Computed values

formula & space group & theory & result \\
\hline
ordered LiMg$_{0.5}$Hg$_2$Cd$_{0.5}$ & R$\bar{3}$m & DFT (r2SCAN) & unscreened plasma energy of free electrons 7.49 eV; least unscreened plasma energy over polarisations 7.35 eV; lowest plasmon 8.47 eV; plasmonic quality −ε1/ε2 at 633 nm 1.5; sunlight absorbed by an opaque piece 15 %; daylight through a 10 nm film 22 % \\
CdLaKO$_3$ & P2$_1$/m & DFT (r2SCAN) & electron density of states mass 0.50 m_e; effective density of conduction states at 300 K 8.8e+18 per cm³; distance to the next conduction band 1.48 eV; hole mass 4.2 m_e; hole density of states mass 12 m_e; effective density of valence states at 300 K 1e+21 per cm³ \\